Calculated properties

formula	symmetry	system	theory	density of states within about 0.4 eV of the Fermi level [states/eV per atom]
AlAg₂CaS₄	I-42m, No. 121	neutral V_Ag, cell size N_atoms = 32	DFT-r2SCAN	0.262